crystal; symmetry; case; functional; result
molybdenum; Im-3m, No. 229; Ge solute atom at the (110) surface, surface: vicinal (5 4 -1), unreconstructed, step direction: [1-11], terrace width: 11.5 Å, line density: 1 Ge per 8.1 Å of step, site: terrace center, top layer, substituting Mo; GGA-PBEsol; "perpendicular distance d_⊥ above the bulk-terminated terrace 0.14 angstrom; d_min(Ge-Mo) 2.73 angstrom"
iridium; Fm-3m, No. 225; Cl adatom on the (111) surface, Cl* on the hcp site in the middle of the terrace (CN = 3 to terrace Ir), one adsorbate per 8.1 Å step length, non-reconstructed (332) vicinal slab, 12.5 Å terraces, close-packed B-step with a triangular microfacet; GGA-PBEsol; "perpendicular distance d_⊥ above the bulk-terminated terrace 1.86 angstrom; d_min(Cl-Ir) 2.46 angstrom"